Simulation summary

Sb(0001) on TaC(001); r²SCAN+rVV10; work of separation: 0.76 J/m²; work of adhesion (at most twice the metal's surface energy): 0.60 J/m²; contact angle: 0 degrees; spacing: 2.81 Å
antiferroelectric PbZrO3(001) with a rhombohedral CuRhO2(01-12) overlayer; r²SCAN+rVV10; work of separation: 1.91 J/m²; shortest distance across: 2.09 Å; interface dipole: 1.03 eV
hexagonal MoTe2(0001) with a hexagonal WN(0001) overlayer; r²SCAN+rVV10; shortest distance across: 2.70 Å; interface dipole: 1.06 eV
Pb(111) on ZrSiO4(100); r²SCAN+rVV10; spacing: 2.48 Å
largely disordered Sc3W gate on ZrO2; r²SCAN with HSE06 band edges (remark: a learned potential made the glass; doubtful); hole barrier: 4.355 eV
PdSi on Si(001), with segregated Be; DFT-r2SCAN; interface energy: 1.00 J/m²
tetragonal NbP(101) on a cubic CdS(110) substrate; r²SCAN+rVV10 with HSE06 band edges (remark: this method failed a lab check: a barrier's change between two metals on one substrate); electron barrier: 0.16 eV; hole barrier: 1.95 eV
bilayer As2SO6; r²SCAN+rVV10 (remark: this method failed a lab check: normal stiffness); normal stiffness: 83.6 GPa/nm
rhombohedral Sb(0001) on a tetragonal TeO2(101) substrate; r²SCAN+rVV10 with HSE06 band edges (remark: this method failed a lab check: a barrier's change between two metals on one substrate); electron barrier: 1.48 eV; hole barrier: 2.65 eV
HfTe2/ML MoSe2; r²SCAN+rVV10; unrelaxed work of separation: 0.266 J/m²; spacing: 3.592 Å; work function of the contact: 4.883 eV; change of vacuum level on adding the sheet: -0.019 eV
orthorhombic GeSe(100) with a cubic ZrN(100) overlayer; r²SCAN+rVV10 (remark: this method failed a lab check: work of separation); work of separation: 0.93 J/m²
LaScO3–LaLuO3 heterointerface on a (001) BaSnO3 substrate; a dielectric-dependent hybrid + spin-orbit coupling (remark: this method failed a lab check: barrier for electrons); electron barrier from the first layer into the second: 0.837 eV
P63/mmc Mg(0001) on P213 CoSi(111); r²SCAN+rVV10; work of separation: 2.55 J/m²; shortest distance across: 2.52 Å; contact potential: -1.24 eV
orthorhombic CuSbS2(001) with a rhombohedral Bi2Se3(0001) overlayer; r²SCAN+rVV10; work of separation: 0.37 J/m²; shortest distance across: 3.31 Å; interface dipole: 0.65 eV
InP3/ZnO(10-10) interface; DFT-r2SCAN; interface energy: 1.03 J/m²
triclinic HfZrO4(001) [baddeleyite (001)] with a hexagonal BaAg5(11-21) overlayer; r²SCAN+rVV10; shortest distance across: 2.42 Å; interface dipole: -0.70 eV